Calculated properties

Zr4CN3 (Pm-3m), -4.5% biaxial strain in the (001) plane / PBEsol (remark: doubtful) / energy relative to the unstrained cell 115.7 meV/atom
ordered NaMnP0.25As0.75 (No. 99), (100) plane strained biaxially by -0.8% / SevenNet-l3i5 (machine-learned potential) / energy relative to the unstrained cell 0.338 meV/atom / mean in-plane stress, positive in tension -0.389 GPa
Ru3LaSi2 (No. 191), -2.4% equibiaxial strain in (0001), other strain components zero / MACE-MPA-0 (machine-learned potential) / energy relative to the unstrained cell 21.90 meV/atom / mean in-plane stress, positive in tension -9.127 GPa
ordered In0.25Ga0.75As (No. 38), +4.5% equibiaxial strain in (001), other strain components zero / SevenNet-0 (machine-learned potential) / energy relative to the unstrained cell 32.76 meV/atom / mean in-plane stress, positive in tension 4.212 GPa
Ti2Ru3Al3 (P-4m2), +1.6% biaxial strain in the (100) plane, other dimensions held / PET-OMat-S (machine-learned potential) / energy relative to the unstrained cell 7.920 meV/atom / mean in-plane stress, positive in tension 5.199 GPa
ordered W0.5Mo0.5Se2 (No. 187), (0001) plane strained biaxially by +1% / GFN1-xTB (tight binding) (remark: doubtful: it relaxed to a cell whose proportions differ from the given one's by over 8%) / energy relative to the unstrained cell 2.107 meV/atom / mean in-plane stress, positive in tension 1.739 GPa
AgO4I (No. 121), (001) plane strained biaxially by -0.5% / MACE-MPA-0+D3(BJ) (machine-learned potential) (remark: doubtful: it relaxed to a cell whose proportions differ from the given one's by over 8%) / energy relative to the unstrained cell 0.051 meV/atom / mean in-plane stress, positive in tension -0.063 GPa
tetragonal lead titanium oxide, (001) plane strained biaxially by -1.5% / LDA / energy relative to the unstrained cell 2.923 meV/atom / mean in-plane stress, positive in tension -2.237 GPa
ordered Sn0.5Ge0.5 (No. 51), uniaxially strained by +0.8% along [100] / LAK / energy relative to the unstrained cell 0.490 meV/atom / uniaxial stress, positive in tension 0.623 GPa
geikielite (MgTiO3) (R-3), -2% biaxial strain in the (0001) plane / PBE / energy relative to the unstrained cell 11.03 meV/atom / mean in-plane stress, positive in tension -8.271 GPa
Al5GaAs6 (No. 8), uniaxially strained by +1% along [100] / PBE / energy relative to the unstrained cell 0.709 meV/atom / uniaxial stress, positive in tension 0.983 GPa
LiBaF3 (Pm-3m), +4.5% shear strain between [110] and [001] / optB88-vdW / energy relative to the unstrained cell 4.361 meV/atom / shear stress 2.309 GPa